{"formula": "P4/nmm thorium oxyselenide (001) covered by P-4m2 AlInP2(001) [zincblende (100)]", "xc": "r2SCAN+rVV10", "work per unit area to separate the interface into two free surfaces [J m⁻²]": 0.79, "shortest nearest-neighbour distance across the interface [angstrom]": 2.84, "interface dipole potential step ΔV [eV]": -0.37}
{"formula": "R-3m RbHoS2(0001) covered by P4/nmm praseodymium oxyiodide (001)", "xc": "r2SCAN+rVV10", "work per unit area to separate the interface into two free surfaces [J m⁻²]": 0.16, "shortest nearest-neighbour distance across the interface [angstrom]": 3.70, "interface dipole potential step ΔV [eV]": 0.92}
{"formula": "Al0.9375Ga0.0625Sb/InAs on GaSb(001)", "xc": "HSE06 + spin-orbit coupling", "Ec(InAs) - Ec(Al0.9375Ga0.0625Sb) [eV]": -1.387, "Ev(Al0.9375Ga0.0625Sb) - Ev(InAs) [eV]": 0.226, "calculated band gap Eg of Al0.9375Ga0.0625Sb [eV]": 1.423, "calculated band gap Eg of InAs [eV]": 0.263}
{"formula": "P4/ncc tristrontium silicate (100) covered by P-3m1 hafnium ditelluride (0001)", "xc": "r2SCAN+rVV10", "shortest nearest-neighbour distance across the interface [angstrom]": 3.26, "interface dipole potential step ΔV [eV]": 1.26}
{"formula": "β-Ga1.5Al0.5O3/β-Ga0.5Al1.5O3, pseudomorphic on β-Ga1.5Al0.5O3(010)", "xc": "a dielectric-dependent hybrid + spin-orbit coupling", "remark": "this method failed a lab check: barrier for holes", "Ev(β-Ga1.5Al0.5O3) - Ev(β-Ga0.5Al1.5O3) [eV]": 0.192}
{"formula": "β-Ga2O3(100) covered by strontium monogermanide", "xc": "r2SCAN with HSE06 band edges", "remark": "this method failed its lab check", "Ec − EF at the interface [eV]": -0.10, "EF − Ev at the interface [eV]": 4.28}
{"formula": "largely disordered NbTl on amorphous Al2O3 with 2 O/nm² between them", "xc": "r2SCAN with HSE06 band edges", "remark": "a learned potential made the glass; doubtful", "EF − Ev at the interface [eV]": 4.281}
{"formula": "Pnma CaZrO3(010) on P4/nmm BiOI(001)", "xc": "r2SCAN+rVV10", "work per unit area to separate the interface into two free surfaces [J m⁻²]": 0.38, "shortest nearest-neighbour distance across the interface [angstrom]": 3.34, "interface dipole potential step ΔV [eV]": 0.67}
{"formula": "Cmc21 Ge2ON2(110) covered by F-43m zinc selenide (110)", "xc": "r2SCAN+rVV10", "work per unit area to separate the interface into two free surfaces [J m⁻²]": 0.60, "shortest nearest-neighbour distance across the interface [angstrom]": 1.96, "interface dipole potential step ΔV [eV]": -0.67}
{"formula": "silicon(111) covered by barium monosilicide", "xc": "r²SCAN", "interfacial energy γ [J m⁻²]": 0.52}
{"formula": "PbSnO3/K0.5Ag0.5TaO3 on PbSnO3(001)", "xc": "a dielectric-dependent hybrid + spin-orbit coupling", "Ev(PbSnO3) - Ev(K0.5Ag0.5TaO3) [eV]": 0.392, "calculated band gap Eg of PbSnO3 [eV]": 3.003, "calculated band gap Eg of K0.5Ag0.5TaO3 [eV]": 3.509}
{"formula": "Pm-3m ScPd3(111) on I4/mcm Mo5Si3(101)", "xc": "r2SCAN+rVV10", "work per unit area to separate the interface into two free surfaces [J m⁻²]": 3.83, "shortest nearest-neighbour distance across the interface [angstrom]": 2.41, "ΔΦ (ScPd3 relative to Mo5Si3) [eV]": 0.01}